First-principles data

* SnSi2S3O3 (space group No. 1): MACE-MPA-0 (machine-learned potential) Hill shear modulus 18.67 GPa, VRH Young's modulus 47.13 GPa, largest normal-mode wavenumber at the simulation cell's Brillouin-zone center 872.3 cm⁻¹, mixing energy relative to SnSi2O6 and SnSi2S6 in the C2 structure 65.66 meV atom⁻¹, VRH Poisson's ratio 0.262, longitudinal sound velocity v_l (polycrystalline) 4.346 km/s
* BaCa2PbO (space group P4/mmm): DFT (PBE) Hill shear modulus 29.60 GPa, VRH Young's modulus 72.29 GPa